Relaxed structures from a DFT study of these cases:
- HfCl4 adsorbed on a full inhibitor layer of (dimethylamino)dimethyl(octyl)silane (bound by SiMe2(nOct)(NMe2) + H* → SiC10H23* + C2H7N; 2.8 per nm²) on amorphous SiO2 with 4.1 OH per nm²
- the reaction O-H* + HfCl4 → O-HfCl3* + HCl at a full inhibitor layer of (dimethylamino)dimethyl(octyl)silane (bound by SiMe2(nOct)(NMe2) + H* → SiC10H23* + C2H7N; 2.8 per nm²) on amorphous SiO2 with 4.1 OH per nm²
- the reaction O-[C10H23Si]* + HfCl4 → O-HfCl3* + [C10H23Si]Cl at a full inhibitor layer of (dimethylamino)dimethyl(octyl)silane (bound by SiMe2(nOct)(NMe2) + H* → SiC10H23* + C2H7N; 2.8 per nm²) on amorphous SiO2 with 4.1 OH per nm²
- HfCl4 adsorbed on a full inhibitor layer of (dimethylamino)dimethyl(octyl)silane (bound by SiMe2(nOct)(NMe2) + H* → SiC10H23* + C2H7N; 2.8 per nm²), less one molecule per cell, on amorphous SiO2 with 4.1 OH per nm²
- the reaction O-H* + HfCl4 → O-HfCl3* + HCl at a full inhibitor layer of (dimethylamino)dimethyl(octyl)silane (bound by SiMe2(nOct)(NMe2) + H* → SiC10H23* + C2H7N; 2.8 per nm²), less one molecule per cell, on amorphous SiO2 with 4.1 OH per nm²
- the reaction O-[C10H23Si]* + HfCl4 → O-HfCl3* + [C10H23Si]Cl at a full inhibitor layer of (dimethylamino)dimethyl(octyl)silane (bound by SiMe2(nOct)(NMe2) + H* → SiC10H23* + C2H7N; 2.8 per nm²), less one molecule per cell, on amorphous SiO2 with 4.1 OH per nm²

They can include metastable forms and reference structures, such as a clean host or a free molecule. Learned potentials proposed many of the starting structures, and made any amorphous part.

A slab (C40Cl4H100HfO60Si33), relaxed in r2SCAN+rVV10 with the first 34 atoms held:
238
Lattice="12.0481 0 0 -0.1842 12.0409 0 0 0 35" pbc="T T F"
H 6.495 8.504 6
H 1.397 2.37 6.221
H 5.891 4.253 6.189
H 11.44 11.547 6.236
O 0.269 11.591 6.618
O 0.771 2.226 6.933
O 8.161 3.645 7.092
H 10.633 4.226 7.212
Si 6.606 3.958 7.436
Si 6.571 8.685 7.449
Si 0.771 0.764 7.654
O 7.192 10.182 7.743
H 2.94 4.14 7.884
Si 9.444 3.98 8.027
O 5.941 2.668 8.147
O 7.549 7.546 8.092
O 5.076 8.57 8.086
O 2.237 0.405 8.21
O 6.488 5.182 8.481
O 9.145 0.083 8.704
O 11.695 0.874 8.784
O 9.067 5.368 8.81
O 3.884 10.753 8.875
O 9.703 2.679 8.951
Si 7.654 6.183 8.968
Si 7.948 10.878 9.001
Si 3.326 0.06 9.346
Si 10.2 1.178 9.301
Si 4.285 9.267 9.312
O 8.806 9.659 9.647
O 2.968 8.441 9.835
O 6.863 11.426 10.101
O 5.329 9.28 10.562
O 2.308 11.819 10.685
Si 3.02 4.306 9.337
O 2.985 5.898 9.509
O 4.474 1.169 9.667
Si 5.377 2.518 9.68
O 4.394 3.755 9.988
O 1.81 3.599 10.154
O 7.271 6.483 10.497
Si 2.83 7.037 10.615
O 6.546 2.633 10.834
O 10.342 1.081 10.903
Si 9.176 9.458 11.217
O 1.405 6.8 11.373
O 10.654 10.017 11.461
O 11.752 3.262 11.563
O 4.117 7.055 11.616
Si 1.322 3.325 11.675
O 8.981 7.946 11.736
Si 7.098 11.489 11.704
Si 10.5 2.316 11.939
O 9.085 3.153 11.858
Si 4.957 8.425 11.928
Si 7.623 7.069 11.951
Si 2.007 0.318 12.122
O 7.954 0.856 12.069
Si 7.617 2.431 12.052
O 8.162 10.35 12.11
O 1.994 1.944 12.214
O 0.305 11.87 12.289
O 6.401 7.997 12.513
O 1.731 4.569 12.664
Si 11.451 10.619 12.725
O 5.839 11.311 12.695
Si 1.185 6.096 12.835
O 3.955 9.3 12.845
O 7.827 5.858 12.977
O 0.37 9.384 13.134
O 2.735 11.67 13.262
O 10.805 1.794 13.427
O 11.747 5.999 13.501
O 7.182 2.788 13.574
H 9.437 3.949 13.752
O 1.913 7.187 13.816
H 4.871 5.068 13.903
Si 3.365 10.335 13.944
O 10.435 11.211 13.866
Si 1.145 8.55 14.284
H 7.89 10.148 14.269
Si 5.964 11.303 14.349
Si 10.393 0.672 14.524
Si 8.431 5.738 14.492
O 9.283 4.349 14.616
O 9.551 6.931 14.576
H 5.835 8.208 14.84
O 6.278 0.766 14.876
O 8.852 1.004 14.867
Si 7.465 1.866 14.919
Si 11.097 6.613 14.881
O 2.241 9.583 14.852
O 7.152 10.342 14.855
O 4.55 10.784 14.921
C 4.722 4.845 14.964
H 4.994 3.801 15.126
H 3.655 4.955 15.175
H 4.162 7.772 15.249
O -0.12 8.052 15.21
O 7.319 5.853 15.613
C 5.194 7.773 15.604
O 11.33 0.8 15.822
H 0.941 3.777 15.821
H 11.223 10.066 15.905
Si 5.706 6.035 16.008
H 2.092 11.97 16.217
O 7.327 2.657 16.303
O 11.352 6.003 16.339
H 5.242 8.43 16.474
H 4.499 1.611 16.678
H 1.754 5.103 16.66
C 1.431 4.067 16.754
C 11.735 10.269 16.838
H 2.323 3.453 16.892
H 0.7 9.856 16.863
Si 0.038 0.062 17.11
C 1.875 0.351 17.147
H 10.486 2.495 17.119
H 2.184 1.395 17.154
H 10.139 4.215 17.196
Cl 2.074 7.614 17.302
H 6.593 11.607 17.328
Cl 9.386 8.162 17.419
H 4.528 3.187 17.474
Hf 11.714 7.64 17.538
H 3.459 10.074 17.473
C 4.841 2.146 17.565
H 4.277 11.613 17.582
H 8.36 0.222 17.711
Si 6.693 2.042 17.739
C 10.57 3.379 17.746
H 11.114 9.949 17.676
C 5.541 5.827 17.859
C 7.297 0.289 17.958
H 4.549 6.21 18.137
C 3.613 10.94 18.126
Si 0.26 3.839 18.181
H 5.571 4.786 18.179
H 6.638 7.658 18.183
H 7.613 6.226 18.259
H 4.337 1.72 18.436
C 2.271 11.631 18.366
C 6.641 6.627 18.559
C 11.226 0.349 18.734
H 9.991 3.225 18.655
H 7.748 3.991 18.74
H 1.564 10.874 18.725
H 10.013 12.024 18.667
H 6.997 12.007 18.996
H 11.201 1.361 19.123
H 2.56 0.289 19.205
H 1.491 2.01 19.226
C 7.259 3.109 19.169
Cl 11.901 5.702 19.225
H 5.285 10.113 19.211
H 2.967 4.151 19.273
C 4.281 10.498 19.427
H 11.543 11.755 19.472
C 1.15 2.985 19.588
H 3.49 8.512 19.602
H 6.363 3.498 19.669
Cl 11.846 8.708 19.734
H 8.989 1.928 19.782
C 2.35 3.792 20.107
C 6.6 6.688 20.082
H 7.634 8.554 20.133
H 4.426 11.38 20.069
C 8.172 2.497 20.238
H 8.691 7.17 20.197
C 3.5 9.436 20.192
H 2.451 9.729 20.292
H 0.466 2.776 20.418
H 5.635 7.086 20.418
H 3.859 2.3 20.542
H 9.181 4.371 20.518
H 6.684 5.679 20.502
H 1.983 4.692 20.608
C 7.743 7.563 20.587
H 7.617 1.766 20.838
H 9.124 9.937 20.864
C 3.238 3.024 21.085
C 8.743 3.581 21.145
H 4.638 4.658 21.216
H 5.124 8.932 21.517
H 10.612 2.625 21.606
H 3.442 7.084 21.61
C 4.05 9.143 21.579
H 7.92 4.066 21.684
H 2.612 2.438 21.766
C 4.118 3.968 21.894
C 9.036 9.977 21.954
C 9.791 3.116 22.143
C 7.859 7.704 22.098
H 10.135 11.851 22.076
H 5.899 2.783 22.165
C 3.335 7.972 22.245
H 9.983 8.067 22.204
H 3.954 10.036 22.21
H 8.064 10.44 22.172
H 10.779 5.018 22.295
H 2.26 8.186 22.28
H 11.133 10.407 22.272
H 3.469 4.598 22.515
H 7.949 6.708 22.549
H 6.939 8.141 22.503
C 9.055 8.559 22.521
C 10.159 10.846 22.505
H 9.37 2.35 22.807
C 5.14 3.275 22.786
H 0.976 4.039 22.775
H 0.398 2.4 23.02
C 10.317 4.285 22.97
H 6.256 5.072 23.182
H 4.652 2.475 23.356
H 9.461 4.796 23.425
C 0.579 3.351 23.533
H 4.91 7.396 23.622
C 3.852 7.669 23.644
H 9.091 8.613 23.615
H 10.088 10.943 23.591
C 5.811 4.244 23.751
H 7.655 3.171 23.993
C 11.312 3.911 24.062
H 3.307 6.843 24.106
H 2.539 2.723 24.246
H 3.748 8.541 24.295
H 5.043 4.703 24.387
C 1.611 3.146 24.633
C 6.877 3.606 24.63
H 10.855 3.183 24.743
H 11.528 4.8 24.665
H 1.855 4.094 25.12
H 7.914 5.459 25.073
H 6.437 2.769 25.184
H 1.232 2.469 25.402
C 7.501 4.597 25.603
H 8.308 4.144 26.182
H 6.756 4.974 26.308

A slab (C30Cl3H77HfO60Si32), relaxed in r2SCAN+rVV10 with the first 34 atoms held:
203
Lattice="12.0481 0 0 -0.1842 12.0409 0 0 0 35" pbc="T T F"
H 6.495 8.504 6
H 1.397 2.37 6.221
H 5.891 4.253 6.189
H 11.44 11.547 6.236
O 0.269 11.591 6.618
O 0.771 2.226 6.933
O 8.161 3.645 7.092
H 10.633 4.226 7.212
Si 6.606 3.958 7.436
Si 6.571 8.685 7.449
Si 0.771 0.764 7.654
O 7.192 10.182 7.743
H 2.94 4.14 7.884
Si 9.444 3.98 8.027
O 5.941 2.668 8.147
O 7.549 7.546 8.092
O 5.076 8.57 8.086
O 2.237 0.405 8.21
O 6.488 5.182 8.481
O 9.145 0.083 8.704
O 11.695 0.874 8.784
O 9.067 5.368 8.81
O 3.884 10.753 8.875
O 9.703 2.679 8.951
Si 7.654 6.183 8.968
Si 7.948 10.878 9.001
Si 3.326 0.06 9.346
Si 10.2 1.178 9.301
Si 4.285 9.267 9.312
O 8.806 9.659 9.647
O 2.968 8.441 9.835
O 6.863 11.426 10.101
O 5.329 9.28 10.562
O 2.308 11.819 10.685
Si 3.017 4.299 9.332
O 3.029 5.894 9.472
O 4.478 1.161 9.663
Si 5.371 2.514 9.673
O 4.381 3.739 9.993
O 1.797 3.612 10.154
O 7.307 6.468 10.514
Si 2.85 7.025 10.581
O 6.542 2.637 10.814
O 10.316 1.07 10.904
Si 9.18 9.476 11.219
O 1.399 6.79 11.272
O 10.657 10.03 11.469
O 11.731 3.22 11.553
O 4.122 7.04 11.602
Si 1.297 3.308 11.668
O 9.001 7.967 11.747
Si 7.085 11.488 11.706
O 9.062 3.145 11.878
Si 4.964 8.41 11.919
Si 10.474 2.295 11.953
Si 7.589 2.428 12.043
Si 7.655 7.079 11.962
Si 1.993 0.304 12.126
O 7.935 0.859 12.061
O 8.152 10.355 12.11
O 1.992 1.936 12.21
O 0.283 11.881 12.295
O 6.404 7.976 12.51
O 1.652 4.576 12.647
Si 1.118 6.115 12.724
Si 11.428 10.636 12.75
O 5.829 11.325 12.708
O 3.957 9.293 12.819
O 7.941 5.919 13.025
O 0.34 9.415 13.202
O 11.628 6.148 13.267
O 2.689 11.617 13.274
O 10.761 1.783 13.448
O 7.093 2.789 13.546
H 9.318 3.873 13.709
O 1.873 7.148 13.74
Si 3.344 10.286 13.943
O 10.382 11.218 13.864
H 4.679 4.777 14.243
Si 1.117 8.499 14.288
H 7.924 10.309 14.375
Si 5.919 11.321 14.363
Si 10.296 0.669 14.534
O 9.239 4.255 14.592
Si 8.455 5.679 14.553
H 4.423 7.507 14.586
O 8.733 0.983 14.799
Si 11.193 6.564 14.8
O 6.176 0.788 14.904
Si 7.376 1.879 14.899
O 9.609 6.801 14.897
O 2.279 9.459 14.857
O 7.113 10.369 14.89
O 4.524 10.747 14.922
H 5.927 8.306 15.1
O -0.069 7.939 15.243
C 4.635 4.695 15.334
C 5.106 7.667 15.422
H 4.93 3.684 15.608
H 3.59 4.836 15.625
O 7.274 5.787 15.6
O 11.75 5.443 15.843
O 11.124 0.772 15.895
Si 5.699 6.034 16.074
H 4.552 8.212 16.189
H 10.64 9.749 16.161
H 1.511 11.022 16.222
O 7.285 2.704 16.267
H 1.892 0.644 16.726
C 1.282 11.72 17.028
H 4.475 1.814 17.096
C 10.597 10.239 17.133
Si 11.478 11.883 17.177
H 9.542 10.36 17.398
Hf 0.563 5.471 17.536
Cl 2.217 7.089 17.519
H 3.475 9.943 17.527
H 6.592 11.793 17.49
H 3.926 11.629 17.596
H 8.424 0.33 17.732
Si 6.821 2.22 17.805
C 4.965 2.311 17.936
Cl 1.494 3.383 17.919
C 5.751 6.163 17.935
H 7.774 6.932 17.888
H 11.035 9.551 17.862
H 4.603 3.34 17.974
H 6.551 8.177 17.986
C 7.389 0.458 18.056
C 3.412 10.84 18.155
H 4.765 6.485 18.29
C 1.947 11.237 18.325
H 5.94 5.201 18.413
C 6.817 7.181 18.364
H 7.75 4.347 18.596
H 1.387 10.387 18.735
C 11.258 0.637 18.802
H 11.616 1.662 18.889
H 4.637 1.814 18.855
H 10.191 0.623 19.014
H 9.686 2.941 18.989
H 7.33 0.175 19.111
C 7.586 3.374 19.071
Cl 11.018 6.171 19.055
H 1.881 12.03 19.08
H 5.207 10.47 19.29
C 4.135 10.603 19.478
H 11.748 0.054 19.585
H 9.001 8.087 19.62
C 8.887 2.937 19.738
H 3.819 8.488 19.68
H 6.82 3.545 19.84
C 7.041 7.252 19.868
H 7.77 9.273 19.995
H 8.816 1.903 20.092
H 4.043 11.505 20.102
H 7.334 6.258 20.229
C 8.117 8.263 20.246
C 3.632 9.397 20.265
H 6.099 7.492 20.375
H 2.545 9.453 20.397
H 11.378 3.544 20.488
H 9.231 4.875 20.603
H 1.361 4.071 20.712
H 9.618 10.608 20.671
C 9.306 3.826 20.906
H 3.768 4.563 21.113
C 10.728 3.538 21.369
H 1.559 5.692 21.361
H 10.644 8.505 21.462
H 5.379 9.274 21.517
C 1.65 4.626 21.609
C 4.287 9.261 21.633
H 8.6 3.699 21.737
H 4.1 7.125 21.743
C 8.53 8.191 21.713
C 9.762 10.444 21.744
H -0.138 10.75 21.721
H 10.788 2.52 21.773
C 3.101 4.296 21.937
H 11.171 0.191 21.975
H 11.135 5.547 22.025
H 8.664 7.138 21.988
C 9.817 8.948 22.034
H 3.222 3.226 22.13
H 4.039 10.138 22.244
H 8.884 10.876 22.241
C 11.021 11.166 22.206
H 7.716 8.569 22.344
C 11.264 4.524 22.402
C 3.872 7.995 22.371
H 2.783 7.996 22.502
C 0.688 4.297 22.748
H 3.438 4.835 22.825
H 0.831 3.251 23.046
H 10.067 8.802 23.091
H 10.658 4.456 23.312
H 11.159 11.06 23.285
H 0.958 4.903 23.62
H 5.641 7.782 23.603
C 4.557 7.844 23.722
H 4.228 6.945 24.246
H 4.345 8.701 24.366

A molecule (C10ClH23Si), relaxed in r2SCAN+rVV10:
35
C10ClH23Si
Si -2.722 -1.117 -2.269
C -3.687 -0.37 -0.865
H -4.138 0.577 -1.172
H -3.05 -0.175 -0.001
H -4.489 -1.039 -0.546
C -3.83 -1.55 -3.7
H -3.258 -1.994 -4.517
H -4.596 -2.266 -3.399
H -4.33 -0.657 -4.083
C 3.945 0.832 4.341
C 3.237 -0.011 3.29
C 2.431 0.825 2.304
C 1.702 -0.008 1.258
C 0.91 0.829 0.262
C 0.16 -0.01 -0.764
C -0.624 0.833 -1.762
C -1.345 0.016 -2.84
H 4.52 0.216 5.033
H 3.227 1.411 4.926
H 4.635 1.54 3.874
H 3.971 -0.608 2.738
H 2.57 -0.729 3.78
H 1.703 1.432 2.856
H 3.099 1.536 1.803
H 2.428 -0.625 0.715
H 1.025 -0.71 1.759
H 1.59 1.517 -0.256
H 0.197 1.461 0.805
H 0.867 -0.649 -1.305
H -0.516 -0.697 -0.242
H 0.063 1.538 -2.243
H -1.35 1.449 -1.22
H -1.806 0.697 -3.568
H -0.623 -0.58 -3.409
Cl -1.916 -2.913 -1.582

A slab (C30Cl4H78HfO60Si32), relaxed in r2SCAN+rVV10 with the first 34 atoms held:
205
Lattice="12.0481 0 0 -0.1842 12.0409 0 0 0 32.5" pbc="T T F"
H 6.495 8.504 6
H 1.397 2.37 6.221
H 5.891 4.253 6.189
H 11.44 11.547 6.236
O 0.269 11.591 6.618
O 0.771 2.226 6.933
O 8.161 3.645 7.092
H 10.633 4.226 7.212
Si 6.606 3.958 7.436
Si 6.571 8.685 7.449
Si 0.771 0.764 7.654
O 7.192 10.182 7.744
H 2.94 4.14 7.884
Si 9.444 3.98 8.027
O 5.941 2.668 8.148
O 7.549 7.546 8.092
O 5.076 8.57 8.086
O 2.237 0.405 8.21
O 6.488 5.182 8.481
O 9.145 0.083 8.704
O 11.695 0.874 8.784
O 9.067 5.368 8.81
O 3.884 10.753 8.875
O 9.703 2.679 8.951
Si 7.654 6.183 8.968
Si 7.948 10.878 9.001
Si 3.326 0.06 9.347
Si 10.2 1.178 9.301
Si 4.285 9.267 9.312
O 8.806 9.659 9.647
O 2.968 8.441 9.835
O 6.863 11.426 10.101
O 5.329 9.28 10.562
O 2.308 11.819 10.685
Si 3.011 4.297 9.328
O 3.015 5.892 9.47
O 4.474 1.162 9.661
Si 5.36 2.515 9.661
O 4.377 3.742 9.991
O 1.793 3.594 10.135
O 7.322 6.44 10.53
Si 2.839 7.025 10.576
O 6.548 2.632 10.771
O 10.345 1.096 10.908
Si 9.184 9.472 11.216
O 1.381 6.802 11.258
O 10.667 10.019 11.464
O 11.731 3.271 11.558
O 4.113 7.04 11.595
Si 1.298 3.324 11.657
O 8.998 7.965 11.746
Si 7.094 11.493 11.705
O 9.058 3.171 11.791
Si 10.467 2.348 11.943
Si 4.966 8.4 11.919
Si 7.614 2.448 11.974
Si 7.665 7.061 11.977
Si 2.001 0.305 12.129
O 7.941 0.869 12.051
O 8.157 10.353 12.106
O 1.966 1.937 12.204
O 0.313 11.833 12.34
O 6.4 7.947 12.518
O 1.694 4.598 12.611
Si 1.154 6.136 12.727
O 5.847 11.322 12.718
O 3.984 9.285 12.847
Si 11.4 10.624 12.769
O 7.991 5.939 13.084
O 0.218 9.374 13.317
O 2.745 11.645 13.257
O 10.757 1.829 13.44
O 11.706 6.136 13.364
O 7.076 2.812 13.463
O 1.93 7.214 13.682
O 10.312 11.255 13.81
Si 3.363 10.308 13.942
Si 1.144 8.504 14.32
H 7.909 10.241 14.332
Si 5.934 11.301 14.372
Si 10.291 0.696 14.503
Si 8.435 5.942 14.648
O 8.736 1.059 14.8
Si 7.344 1.871 14.768
O 9.696 6.955 14.844
O 2.267 9.524 14.85
O 6.184 0.783 14.889
Si 11.262 6.572 14.894
O 7.131 10.354 14.89
O 4.541 10.738 14.94
H 4.287 6.731 14.962
O 8.971 4.437 15.065
H 5.001 8.342 15.129
H 1.937 3.663 15.198
H 2.495 5.342 15.281
O 0.113 7.846 15.385
H 9.831 4.442 15.526
O 7.22 6.34 15.575
C 4.655 7.468 15.679
O 11.13 0.746 15.859
C 2.158 4.491 15.875
O 11.473 5.35 15.924
H 7.877 3.582 15.989
H 10.516 9.708 15.985
O 7.207 2.849 16.092
H 3.822 7.783 16.312
H 2.995 4.176 16.5
H 1.322 10.839 16.564
Si 6.073 6.82 16.664
H 5.431 4.48 16.878
Si 0.701 4.908 16.947
C 10.216 10.218 16.901
H 9.139 10.407 16.852
H 1.649 0.411 17.222
H 11.749 2.689 17.179
Si 11.174 11.787 17.202
Cl 4.411 2.054 17.315
H 6.953 9.021 17.287
C 0.957 11.488 17.366
H 1.701 7.069 17.549
C 5.557 5.29 17.602
H 10.389 9.526 17.729
H 8.882 7.56 17.792
C 6.786 8.079 17.822
C 0.126 3.419 17.87
H 4.599 5.423 18.105
C 1.149 6.301 18.105
Cl 7.387 0.278 18.155
Hf 6.572 2.442 18.212
H 3.272 9.963 18.349
H 0.971 2.944 18.376
H 6.308 5.058 18.365
H 9.958 1.32 18.526
Cl 8.569 3.761 18.528
H 0.261 6.799 18.509
C 8.07 7.631 18.527
H 3.335 11.706 18.468
H 11.417 3.654 18.619
H 6.011 8.297 18.572
C 10.735 0.589 18.741
C 1.364 10.915 18.732
H 2.699 4.97 18.862
H 7.954 6.623 18.942
H 0.9 9.932 18.89
C 2.879 10.817 18.915
C 2.025 5.75 19.244
H 3.426 7.383 19.199
H 11.535 1.105 19.273
H 8.53 9.6 19.265
H 10.122 11.887 19.42
H 0.966 11.561 19.523
H 10.594 8.196 19.555
C 8.477 8.574 19.65
H 1.391 5.24 19.977
C 2.873 6.802 19.951
H 5.356 10.103 20.015
H 5.115 11.831 20.001
C 9.797 8.207 20.312
Cl 5.861 2.733 20.419
H 4.497 5.472 20.397
H 7.681 8.58 20.404
C 3.323 10.74 20.373
H 2.22 7.519 20.461
C 4.827 10.917 20.527
H 9.742 7.183 20.702
H 2.995 9.798 20.832
C 3.863 6.187 20.933
H 5.133 7.927 20.899
H 2.823 11.542 20.931
H 10.174 10.188 21.034
H 0.268 8.955 21.246
C 10.187 9.165 21.428
H 7.2 0.216 21.543
H 7.359 10.544 21.497
H 6.575 6.073 21.618
C 4.751 7.207 21.634
H 3.322 5.596 21.681
C 11.553 8.864 22.031
C 5.315 11.018 21.966
H 0.66 11.389 21.993
C 6.809 11.31 22.054
H 9.425 9.137 22.218
H 4.152 7.792 22.343
C 5.931 6.568 22.357
H 11.573 7.818 22.36
H 7.039 8.402 22.514
H 5.088 10.092 22.507
H 11.048 11.648 22.529
H 4.761 11.816 22.478
C -0.031 11.244 22.827
H 5.572 5.772 23.02
H 8.66 6.541 22.995
C 6.757 7.564 23.161
C -0.12 9.769 23.201
C 7.326 11.375 23.484
H 8.398 11.582 23.515
H 0.842 9.443 23.608
H 0.329 11.844 23.665
C 8.007 6.948 23.772
H 7.004 0.121 24.049
H 6.131 7.996 23.95
H 11.195 9.638 24.005
H 7.154 10.431 24.008
H 8.583 7.682 24.339
H 7.752 6.128 24.448

A slab (C30Cl4H78HfO60Si32), relaxed in r2SCAN+rVV10 with the first 34 atoms held:
205
Lattice="12.0481 0 0 -0.1842 12.0409 0 0 0 32.5" pbc="T T F"
H 6.495 8.504 6
H 1.397 2.37 6.221
H 5.891 4.253 6.189
H 11.44 11.547 6.236
O 0.269 11.591 6.618
O 0.771 2.226 6.933
O 8.161 3.645 7.092
H 10.633 4.226 7.212
Si 6.606 3.958 7.436
Si 6.571 8.685 7.449
Si 0.771 0.764 7.654
O 7.192 10.182 7.744
H 2.94 4.14 7.884
Si 9.444 3.98 8.027
O 5.941 2.668 8.148
O 7.549 7.546 8.092
O 5.076 8.57 8.086
O 2.237 0.405 8.21
O 6.488 5.182 8.481
O 9.145 0.083 8.704
O 11.695 0.874 8.784
O 9.067 5.368 8.81
O 3.884 10.753 8.875
O 9.703 2.679 8.951
Si 7.654 6.183 8.968
Si 7.948 10.878 9.001
Si 3.326 0.06 9.347
Si 10.2 1.178 9.301
Si 4.285 9.267 9.312
O 8.806 9.659 9.647
O 2.968 8.441 9.835
O 6.863 11.426 10.101
O 5.329 9.28 10.562
O 2.308 11.819 10.685
Si 3.018 4.301 9.329
O 3.04 5.897 9.456
O 4.476 1.16 9.661
Si 5.363 2.513 9.662
O 4.38 3.739 9.994
O 1.798 3.613 10.147
O 7.319 6.439 10.529
Si 2.85 7.021 10.57
O 6.552 2.629 10.773
O 10.349 1.1 10.908
O 1.395 6.771 11.249
Si 9.184 9.47 11.217
O 10.667 10.015 11.465
O 11.738 3.278 11.563
O 4.12 7.04 11.594
Si 1.306 3.326 11.667
O 8.999 7.962 11.743
Si 7.094 11.495 11.705
O 9.06 3.175 11.788
Si 10.471 2.355 11.941
Si 4.967 8.403 11.921
Si 7.618 2.45 11.977
Si 7.663 7.061 11.975
Si 1.999 0.302 12.13
O 7.945 0.869 12.055
O 8.153 10.351 12.106
O 1.966 1.934 12.205
O 0.312 11.825 12.346
O 6.402 7.952 12.518
O 1.713 4.586 12.639
Si 1.174 6.128 12.728
O 5.844 11.327 12.715
Si 11.391 10.623 12.775
O 3.987 9.286 12.852
O 7.985 5.939 13.086
O 0.193 9.369 13.344
O 2.743 11.643 13.256
O 10.753 1.839 13.44
O 11.721 6.12 13.354
O 7.084 2.821 13.466
O 1.941 7.226 13.664
O 10.295 11.264 13.8
Si 3.361 10.308 13.944
Si 1.144 8.498 14.323
H 7.893 10.23 14.323
Si 5.929 11.313 14.37
Si 10.284 0.704 14.498
Si 8.424 5.992 14.651
O 8.735 1.074 14.814
Si 7.341 1.883 14.776
O 9.712 6.975 14.806
O 2.263 9.525 14.85
O 6.182 0.792 14.889
Si 11.266 6.551 14.878
O 7.125 10.365 14.89
O 4.535 10.755 14.94
H 4.28 6.877 15.004
O 8.912 4.492 15.138
H 5.046 8.463 15.194
H 2.159 4.427 15.406
O 0.135 7.806 15.39
H 9.792 4.49 15.566
O 7.225 6.484 15.551
C 4.674 7.591 15.73
O 11.136 0.74 15.846
O 11.424 5.311 15.899
H 10.553 9.682 15.914
H 7.86 3.596 16.004
H 2.478 6.063 16.006
O 7.196 2.852 16.106
C 2.173 5.06 16.3
H 3.86 7.924 16.377
H 1.395 11.025 16.495
Si 6.096 6.906 16.68
H 5.43 4.572 16.787
C 10.247 10.178 16.834
H 9.168 10.358 16.783
H 0.201 2.604 17.009
H 2.939 4.651 16.959
Cl 4.307 2.169 17.145
Si 0.515 5.03 17.133
Si 11.171 11.762 17.171
H 6.953 9.092 17.327
H 1.59 0.489 17.383
C 0.96 11.525 17.365
C 5.633 5.323 17.555
H 10.422 9.478 17.656
C 0.176 3.348 17.808
H 8.892 7.628 17.865
C 6.794 8.149 17.864
H 0.455 7.34 17.973
Cl 7.132 0.278 18.246
Hf 6.42 2.481 18.187
H 6.47 5.051 18.208
H 4.74 5.44 18.166
H 3.424 10.361 18.201
H 11.251 3.291 18.298
C 0.205 6.363 18.406
H 9.837 1.178 18.49
H 0.943 3.078 18.539
H 11.162 6.37 18.545
C 8.077 7.737 18.593
H 6.006 8.357 18.602
H 1.052 9.732 18.593
C 10.667 0.507 18.711
Cl 8.493 3.647 18.652
C 1.352 10.788 18.653
H 3.137 11.944 18.887
C 2.842 10.891 18.968
H 2.819 5.519 19.112
H 7.955 6.753 19.063
H 2.674 7.269 19.198
H 8.542 9.745 19.213
H 11.423 1.076 19.254
H 10.102 11.772 19.38
H 0.795 11.207 19.501
C 2.406 6.336 19.717
H 10.602 8.443 19.66
C 8.471 8.747 19.664
C 0.887 6.211 19.771
H 5.341 10.215 20.018
H 0.62 5.247 20.219
Cl 5.559 2.851 20.332
H 5.015 5.816 20.328
C 9.774 8.421 20.381
H 7.656 8.808 20.394
H 3.038 9.309 20.439
C 3.217 10.39 20.358
H 0.498 6.977 20.451
H 4.823 11.789 20.572
H 4.787 7.527 20.66
C 4.661 10.715 20.72
H 9.738 7.392 20.766
C 4.573 6.52 21.043
C 3.064 6.309 21.092
H 2.553 10.861 21.095
H 9.959 10.411 21.153
H 0.169 9.351 21.295
H 7.204 6.018 21.514
C 10.081 9.386 21.52
H 2.849 5.346 21.572
H 2.608 7.078 21.729
H 7.164 10.456 21.772
H 0.41 11.818 22.006
H 6.913 7.66 22.063
C 11.48 9.209 22.097
C 5.05 10.354 22.147
C 6.761 6.607 22.327
H 4.988 9.267 22.288
H 9.336 9.261 22.317
C 5.264 6.325 22.386
H 11.596 8.174 22.441
H 6.481 11.931 22.416
C 6.449 10.839 22.509
H 10.788 11.962 22.555
H 5.102 5.294 22.723
H 4.324 10.792 22.844
C 11.787 11.633 22.85
H 4.8 6.972 23.142
C 11.808 10.16 23.247
C 7.481 6.299 23.633
H 8.542 6.55 23.575
H 0.75 9.908 23.64
H 0.246 0.228 23.676
H 7.4 5.238 23.881
C 6.884 10.424 23.908
H 6.888 9.335 24.009
H 11.101 9.991 24.067
H 7.888 10.783 24.142
H 7.05 6.866 24.462
H 6.202 10.821 24.665
